Calculated properties

When the reaction HfCp(OMe)3 → C8H13HfO3* + H* (by C-H scission; HfCp(OMe)3 = (cyclopentadienyl)trimethoxohafnium) at a full inhibitor layer of aniline (bound by aniline → C6H6N* + ½ H2; 1.9 per nm²) on bare Ru(0001) (1.57 nm² cell, gas at 10 Pa) is calculated with transition-state theory on r²SCAN+rVV10 (remark: not checked against measurements; with estimated vibrations), the Arrhenius activation energy of the reaction from the adsorbed state (250 °C) is 0.48 eV, the log10 of the prefactor of the reaction from the adsorbed state in s⁻¹ (250 °C) is 13.1, the log10 of the rate constant of the reaction from the adsorbed state in s⁻¹ (250 °C) is 8.5, the log10 of the reverse rate constant in s⁻¹ (250 °C) is 5.4 and the log10 of the reaction probability per collision (250 °C) is -2.4.
We ran r²SCAN+rVV10//rev-vdW-DF2 on RhCl(CO)2 on the (111) surface of rhodium precovered with 6.0 CH3 species per nm² (simulation cell of 1.01 nm² in the surface plane) (remark: the same calculation in rev-vdW-DF2 missed its lab check on clean surfaces; the search may have missed a lower arrangement of the layer; the slab's lower magnetic state isn't used) and found that its adsorption energy (negative if bound) is -3.58 eV and its change in adsorption energy from the clean surface (positive if weaker) is 0.56 eV.